Simulation summary

ZnBr₃Cl [C2/c] | DD-RSH-CAM with spin-orbit coupling | calculated DD-RSH-CAM Eg(min. direct) − Eg(fundamental) 0.00 eV
K₂SiH₂F₄ [Imm2] | DD-RSH-CAM | calculated DD-RSH-CAM Eg(min. direct) − Eg(fundamental) 0.05 eV
ordered Cd₀.₅Zn₀.₅GeO₃ [R3] | DD-RSH-CAM with spin-orbit coupling | calculated DD-RSH-CAM Eg(min. direct) − Eg(fundamental) 0.09 eV
Hg₂SnSe₄ [I4̄] | DD-RSH-CAM with spin-orbit coupling | calculated DD-RSH-CAM Eg(min. direct) − Eg(fundamental) 0.00 eV
ordered K₀.₅Na₀.₅NbO₃ [R3] | DD-RSH-CAM with spin-orbit coupling | calculated DD-RSH-CAM Eg(min. direct) − Eg(fundamental) 0.00 eV
thallium fluoride [P4/nmm] | DD-RSH-CAM with spin-orbit coupling | calculated DD-RSH-CAM Eg(min. direct) − Eg(fundamental) 0.31 eV
SbS₂ [C2/m] | DD-RSH-CAM with spin-orbit coupling | calculated DD-RSH-CAM Eg(min. direct) − Eg(fundamental) 0.68 eV
Na3AlP2 [Ibam] | DD-RSH-CAM | calculated DD-RSH-CAM Eg(min. direct) − Eg(fundamental) 0.16 eV
Cs₂LiAlAs₂ [Ibam] | DD-RSH-CAM with spin-orbit coupling | calculated DD-RSH-CAM Eg(min. direct) − Eg(fundamental) 0.05 eV
Sr4SnTe5 [Imm2] | DD-RSH-CAM with spin-orbit coupling | calculated DD-RSH-CAM Eg(min. direct) − Eg(fundamental) 0.00 eV
KLiHgS₂ [P3m1] | DD-RSH-CAM with spin-orbit coupling | calculated DD-RSH-CAM Eg(min. direct) − Eg(fundamental) 0.00 eV
BaNH [Pnma] | DD-RSH-CAM with spin-orbit coupling | calculated DD-RSH-CAM Eg(min. direct) − Eg(fundamental) 0.00 eV
In₃ICl₂ [C2/m] | DD-RSH-CAM with spin-orbit coupling | calculated DD-RSH-CAM Eg(min. direct) − Eg(fundamental) 0.05 eV
lithium zinc nitride [F4̄3m] | DD-RSH-CAM with spin-orbit coupling | calculated DD-RSH-CAM Eg(min. direct) − Eg(fundamental) 0.00 eV
CaInI₃ [Cmcm] | DD-RSH-CAM with spin-orbit coupling | calculated DD-RSH-CAM Eg(min. direct) − Eg(fundamental) 0.16 eV
2H-lead iodide | DD-RSH-CAM with spin-orbit coupling | calculated DD-RSH-CAM Eg(min. direct) − Eg(fundamental) 0.00 eV